Calculated properties

Within PBEsol, PtPdFe₃ (I4mm) is found to have a DOS near E_F (about ±0.4 eV) of 0.954 states/eV per atom, a spin polarization near the Fermi level of -13.25 % and a maximum local spin moment of 2.828 Bohr magnetons.
Within HISS, RuPtCoNi₂Al₃ (R3m) (1/1 superlattice) is found to have a DOS near E_F (about ±0.4 eV) of 0.170 states/eV per atom, a spin polarization near the Fermi level of 50.85 % and a maximum local spin moment of 2.295 Bohr magnetons.
Hf₂Al₃ (Fdd2) was studied in BEEF-vdW, where its DOS near E_F (about ±0.4 eV) equals 0.525 states/eV per atom.
Within r2SCAN, ordered Ir₂Si₀.₅Ge₀.₅ (Pmc2₁) (1/1 superlattice) is found to have a DOS near E_F (about ±0.4 eV) of 0.484 states/eV per atom.